crystal, space group, case, theory, remark, result
NiAuSn, No. 139, +1.5% [100] uniaxial strain, SevenNet-0 (machine-learned potential), -, total energy per atom referenced to zero strain 1.133 meV/atom; uniaxial tensile stress (negative in compression) 1.364 GPa
CdInGaSe2Te2, No. 5, +2.4% [001] uniaxial strain, PBEsol, -, total energy per atom referenced to zero strain 1.539 meV/atom; uniaxial tensile stress (negative in compression) 0.693 GPa
ordered ZnS0.5Te0.5, No. 160, (10-10) in-plane biaxial strain of +1%, r²SCAN, -, total energy per atom referenced to zero strain 1.621 meV/atom; direction-averaged in-plane stress σ_ip (positive for tension) 1.152 GPa
Zn2SnGeN4, No. 82, +0.5% [001] uniaxial strain, r²SCAN, -, total energy per atom referenced to zero strain 0.131 meV/atom; uniaxial tensile stress (negative in compression) 0.681 GPa
K2Li2ThO4, C2/m, -1.5% biaxial strain in the (001) plane, r²SCAN, -, total energy per atom referenced to zero strain 1.944 meV/atom; direction-averaged in-plane stress σ_ip (positive for tension) -1.113 GPa
Cu5Ga, No. 65, (001) in-plane biaxial strain of +2%, PBEsol, doubtful, total energy per atom referenced to zero strain 4.363 meV/atom
WInO4, Cmmm, "+3% biaxial strain in the (001) plane, other dimensions held", HSE06, -, total energy per atom referenced to zero strain 30.45 meV/atom; direction-averaged in-plane stress σ_ip (positive for tension) 12.61 GPa
InGaS3, Cmc21, +0.75% biaxial strain in the (010) plane, PET-OMat-S+D3(BJ) (machine-learned potential), -, total energy per atom referenced to zero strain 1.006 meV/atom; direction-averaged in-plane stress σ_ip (positive for tension) 0.951 GPa